PET-MAD-S 1.6+D3(BJ) (machine-learned potential) predicts that a (10-11)-oriented N2 W1 surface in P6422 (7.9-Å-thick slab) has a surface energy of 1.6 J/m2.
DFT (PBEsol) gives a (11-20)-oriented Cl6 In1 Ni1 Rb1 surface in P312 (6.3-Å-thick slab) a surface energy of 0.2 J/m2.
r²SCAN+SOC predicts that a (100)-oriented Ga1 In2 N5 Sc2 surface in C2/m (18.4-Å-thick slab) has a surface energy of 2.8 J/m2.
DFT-LDA gives a (110)-oriented MnP-type IrSi surface in Pnma (5.6-Å-thick slab) (remark: doubtful: it includes the strain energy of another functional's geometry) a surface energy of 2.7 J/m2.
hybrid DFT (HSE06) predicts that a (010)-oriented Ag1 Au2 Cu1 Sn2 surface in Cmme (6.6-Å-thick slab) (remark: doubtful: it includes the strain energy of another functional's geometry) has a surface energy of 0.6 J/m2.
HSE12s predicts that a (100)-oriented Ag4 In2 Zn1 surface in C2/m (11.9-Å-thick slab) (remark: doubtful: it includes the strain energy of another functional's geometry) has a surface energy of 0.7 J/m2.
DFT-LDA gives a (101)-oriented Ir1 Ni5 Zn4 surface in P4/mmm (5.2-Å-thick slab) (remark: doubtful: it includes the strain energy of another functional's geometry) a surface energy of 2.9 J/m2.
DFT (r2SCAN) predicts that a (001)-oriented Fe1 N2 Sr1 surface in P21/c (12.3-Å-thick slab) has a surface energy of 1.0 J/m2.